DFT results

chalcostibite CuSbS2 (+2.4% strain applied along the [100] axis) was studied in r²SCAN, where its lowest optical phonon at the zone centre (negative if imaginary) equals 34.34 cm⁻¹.
Within PBEsol, SrAuSi (space group I-4m2, No. 119) is found to have a volume of 23.6 Å³/atom.
Within r²SCAN, BeCuInSe3 (space group Cm, No. 8) is found to have a bulk modulus of 66 GPa.
WAl (space group P-6m2) (on the lattice of TiAl) was studied in PBEsol, where its density of states within about 0.2 eV of the Fermi level equals 0.633 states/eV per atom and its mean Fermi velocity equals 6.162 10⁵ m/s.
MgRh2Al (space group P4/mmm, No. 123) was studied in LAK, where its density of states within about 0.2 eV of the Fermi level equals 0.276 states/eV per atom and its mean Fermi velocity equals 7.952 10⁵ m/s.
In2MnCdF6 (space group Fm-3m) was studied in PBEsol (remark: not the ground state), where its largest spin moment on one atom equals 4.260 μB.
Ga2AlAs3 (space group Cmc21) was studied in HISS, where its calculated band gap equals 2.06 eV.
Within PET-OMat-S (machine-learned potential), Ta2InC (space group R3m, No. 160) is found to have a formation energy of -0.41 eV/atom.
Mg2C (space group Fm-3m, No. 225) (ε_biax = +3% in the (001) plane, all other strains zero) was studied in HSE06, where its calculated smallest direct gap equals 1.853 eV, its energy relative to the unstrained cell equals 20.89 meV/atom and its mean in-plane stress, positive in tension equals 7.922 GPa.
CdPbPAs (space group I2_12_12_1, No. 24) was studied in PET-OMAD-S (machine-learned potential) (remark: without LO-TO splitting), where its highest zone-center phonon equals 286 cm-1.
Pb3S2Se (space group Cmcm, No. 63) was studied in r2SCAN+rVV10, where its hole mass (harmonic mean over directions) equals 0.135 m_e.
Within vdW-DF-cx, LaAuCuGa (space group R3m, No. 160) is found to have a formation energy of -0.49 eV/atom.